Simulation summary

We ran r²SCAN on a phosphorus–nitrogen defect pair (P<sub>Si</sub>–N<sub>O</sub>) in zircon (ZrSiO<sub>4</sub>) (charge 0, Cs symmetry, atom: the defect's P, with 1 N and 3 O as neighbours) and found that its single-atom (Einstein) wavenumber (stiffest axis, with all other atoms held) is 779 cm-1, its single-atom (Einstein) wavenumber (middle axis, with all other atoms held) is 681 cm-1 and its single-atom (Einstein) wavenumber (softest axis, with all other atoms held) is 635 cm-1. We ran r²SCAN on a vacancy–nitrogen defect pair (V<sub>O</sub>–N<sub>O</sub>) in wurtzite zinc oxide (charge +1, Cs symmetry, atom: the defect's N, with 4 Zn as neighbours) and found that its single-atom (Einstein) wavenumber (stiffest axis, with all other atoms held) is 666 cm-1, its single-atom (Einstein) wavenumber (middle axis, with all other atoms held) is 565 cm-1 and its single-atom (Einstein) wavenumber (softest axis, with all other atoms held) is 539 cm-1. When a titanium–boron defect pair (Ti<sub>Hf</sub>–B<sub>Si</sub>) in hafnon (hafnium silicate) (charge -1, C2v symmetry, atom: the defect's B, with 4 O as neighbours) is calculated with r²SCAN, the single-atom (Einstein) wavenumber (stiffest axis, with all other atoms held) is 814 cm-1, the single-atom (Einstein) wavenumber (middle axis, with all other atoms held) is 773 cm-1 and the single-atom (Einstein) wavenumber (softest axis, with all other atoms held) is 694 cm-1. When a nitrogen–arsenic defect pair (N<sub>C</sub>–As<sub>C</sub>) in carbon in Fd-3m, No. 227 (charge +1, Cs symmetry, atom: the defect's N, with 2 C and 1 As as neighbours) is calculated with PBEsol at r²SCAN's lattice, the single-atom (Einstein) wavenumber (stiffest axis, with all other atoms held) is 1027 cm-1. When a nitrogen–nitrogen defect pair (N<sub>O</sub>–N<sub>O</sub>) in bixbyite indium(III) oxide in Ia-3, No. 206 (charge +3, C2 symmetry, atom: one of the defect's two N, with 1 N and 2 In as neighbours) is calculated with r²SCAN, the single-atom (Einstein) wavenumber (stiffest axis, with all other atoms held) is 1296 cm-1, the single-atom (Einstein) wavenumber (middle axis, with all other atoms held) is 337 cm-1 and the single-atom (Einstein) wavenumber (softest axis, with all other atoms held) is 242 cm-1.